DFT results

- Ge1 Si1 Zr2 (space group Pmn2₁): LDA N(E) within ~0.2 eV of E_F 0.229 states/eV per atom
- Ni1 Ru2 (space group P6̄2m): PET-OMat-S (machine-learned potential) (remark: without LO-TO splitting) highest-frequency Γ mode without LO–TO splitting 261 cm^-1
- Mo1 O5 W1 (space group Amm2), (001)-plane biaxial strain: +1.2%: r2SCAN distance from oxygen to the furthest atom in its first coordination sphere 2.459 Å, strain component in the direction normal to (001) -0.647 %
- Al2 La1 O6 Sc1 (space group P3̄m1): PBE wavenumber of the lowest-lying optical phonon at the Brillouin zone centre (negative if imaginary) 103.7 cm^-1, average high-frequency dielectric constant 4.180, isotropically averaged refractive index n(λ → ∞) 2.044, optical birefringence (extraordinary minus ordinary) -0.043
- Li1 O2 W1 (space group R3̄m): AM05 N(E) within ~0.2 eV of E_F 0.216 states/eV per atom, average band velocity magnitude at E_F 7.396 10⁵ m/s
- S1 Se1 Ti1, sheet: r2SCAN electron effective mass m* 1.61 m_e
- O1 S1 Ta1 (space group Pmn2₁): r2SCAN theoretical band gap 0.00 eV
- Mo2SSe3, sheet: HSE06 theoretical band gap 1.92 eV
- As1 Nb1 O4 (space group Cmmm): mBJ directionally averaged hole effective mass (harmonic mean) 1.015 m_e
- B1 yttrium(III) nitride: PET-OMAD-S (machine-learned potential) G_H 121.2 GPa, isotropic Young's modulus in the Voigt–Reuss–Hill (VRH) scheme 289.1 GPa, elastic constant C11 329.0 GPa, elastic constant C12 70.61 GPa, elastic constant C44 116.2 GPa, Voigt-Reuss-Hill Poisson ratio ν_VRH 0.193
- Ga1 In1 Se1 Te1 (space group P6̄m2), external pressure of 1 GPa: PBE+D3(BJ) theoretical band gap 0.00 eV
- Al1 In1 O3 (space group R3̄c): PBE Θ_D (elastic) 521.6 K